Simulation summary

According to r2SCAN meta-GGA, the O-site N dopant in amorphous InGaZnO (In/Ga/Zn = 5/1/6) (charge -1, as a nitride ion, with N bonded to Zn at 1.95 Å, Zn at 2.02 Å, In at 2.02 Å, In at 2.21 Å) (remark: a learned potential made the glass; in a larger cell the conduction band may take its electrons) has a highest defect-mode frequency in the harmonic, fixed-host approximation of 742 cm-1 and a q_Bader of that N of -1.54 e.
According to scalar-relativistic r²SCAN, a two-atom system of uncharged Be and C in free space (lowest-energy state found, separate α and β spatial orbitals) has a ⟨S²⟩ at 0.05 Å of 0.00, a ⟨S²⟩ at 0.07 Å of 0.00, a ⟨S²⟩ at 0.1 Å of 0.00, a ⟨S²⟩ at 0.125 Å of 0.00, a ⟨S²⟩ at 0.15 Å of 0.00 and a ⟨S²⟩ at 0.2 Å of 0.00.
According to PBE0-D3(BJ), the gas-phase reaction Cu(hfac)(CO) → Cu(hfac) + CO (hfac: hexafluoroacetylacetonato) has a reactant Cu-C distance to the leaving group of 1.775 Å, an overall Wiberg-Mayer bond order between the leaving ligand and the rest of the complex of 0.72, a relaxed force constant of the bond that breaks of 263 N/m, a sum of Bader atomic charges over the leaving ligand in the reactant of -0.06 e and a non-ZPE-corrected dissociation energy to fragments in their unrelaxed geometries of 181 kJ mol⁻¹.
According to RPBE, cubic Laves phase Al2La (space group #227) (remark: not checked against measurements) has a product of bulk resistivity and electron mean free path, ρ₀λ, for constant mean free path of 16.3 ×10⁻¹⁶ Ω m².